AlAs/Al0.875Ga0.125As on AlP0.6875Sb0.3125(001) / HSE06 + SOC / CBM of Al₀.₈₇₅Ga₀.₁₂₅As relative to AlAs 0.066 eV / VBM of AlAs relative to Al₀.₈₇₅Ga₀.₁₂₅As -0.076 eV / calculated band gap of AlAs 1.966 eV / calculated band gap of Al₀.₈₇₅Ga₀.₁₂₅As 1.956 eV
Zn0.8125Mg0.1875S0.125Se0.875/In0.75Al0.25P on GaAs(110) / HSE06 + SOC (remark: this method failed a lab check: barrier for electrons) / CBM of In₀.₇₅Al₀.₂₅P relative to Zn₀.₈₁₂₅Mg₀.₁₈₇₅S₀.₁₂₅Se₀.₈₇₅ 0.031 eV
K₀.₅Ag₀.₅Ta₀.₇₅Nb₀.₂₅O₃/PbTiO₃ heterojunction grown on SrTiO₃(001) / a dielectric-dependent hybrid + SOC (remark: this method failed a lab check: barrier for electrons) / CBM of PbTiO₃ relative to K₀.₅Ag₀.₅Ta₀.₇₅Nb₀.₂₅O₃ 0.023 eV
Hg₀.₆₂₅Cd₀.₁₈₇₅Mg₀.₁₈₇₅Se/ZnTe heterojunction grown on ZnTe(001) / HSE06 + SOC / CBM of ZnTe relative to Hg₀.₆₂₅Cd₀.₁₈₇₅Mg₀.₁₈₇₅Se 1.840 eV / VBM of Hg₀.₆₂₅Cd₀.₁₈₇₅Mg₀.₁₈₇₅Se relative to ZnTe -0.510 eV / calculated band gap of Hg₀.₆₂₅Cd₀.₁₈₇₅Mg₀.₁₈₇₅Se 0.659 eV / calculated band gap of ZnTe 1.989 eV
GaAs/Al₀.₂₅Ga₀.₇₅As₀.₈₇₅P₀.₁₂₅ heterojunction grown on GaAs₀.₀₆₂₅P₀.₉₃₇₅(001) / HSE06 + SOC / CBM of Al₀.₂₅Ga₀.₇₅As₀.₈₇₅P₀.₁₂₅ relative to GaAs -0.069 eV / VBM of GaAs relative to Al₀.₂₅Ga₀.₇₅As₀.₈₇₅P₀.₁₂₅ 0.236 eV / calculated band gap of GaAs 1.478 eV / calculated band gap of Al₀.₂₅Ga₀.₇₅As₀.₈₇₅P₀.₁₂₅ 1.645 eV
In0.1875Al0.8125As0.625Sb0.375/AlAs0.3125Sb0.6875 on AlAs0.375Sb0.625(001) / HSE06 + SOC / CBM of AlAs₀.₃₁₂₅Sb₀.₆₈₇₅ relative to In₀.₁₈₇₅Al₀.₈₁₂₅As₀.₆₂₅Sb₀.₃₇₅ 0.053 eV / VBM of In₀.₁₈₇₅Al₀.₈₁₂₅As₀.₆₂₅Sb₀.₃₇₅ relative to AlAs₀.₃₁₂₅Sb₀.₆₈₇₅ -0.124 eV / calculated band gap of In₀.₁₈₇₅Al₀.₈₁₂₅As₀.₆₂₅Sb₀.₃₇₅ 1.546 eV / calculated band gap of AlAs₀.₃₁₂₅Sb₀.₆₈₇₅ 1.475 eV
In₀.₆₈₇₅Ga₀.₃₁₂₅P/AlAs₀.₆₈₇₅Sb₀.₃₁₂₅ heterojunction grown on AlAs₀.₆₈₇₅Sb₀.₃₁₂₅(001) / HSE06 + SOC / CBM of AlAs₀.₆₈₇₅Sb₀.₃₁₂₅ relative to In₀.₆₈₇₅Ga₀.₃₁₂₅P 0.409 eV / VBM of In₀.₆₈₇₅Ga₀.₃₁₂₅P relative to AlAs₀.₆₈₇₅Sb₀.₃₁₂₅ -0.284 eV / calculated band gap of In₀.₆₈₇₅Ga₀.₃₁₂₅P 1.474 eV / calculated band gap of AlAs₀.₆₈₇₅Sb₀.₃₁₂₅ 1.599 eV
LaGaO₃/K₀.₅Ag₀.₅TaO₃ heterojunction grown on SrTiO₃(001) / a dielectric-dependent hybrid + SOC (remark: this method failed a lab check: barrier for electrons) / CBM of K₀.₅Ag₀.₅TaO₃ relative to LaGaO₃ -1.919 eV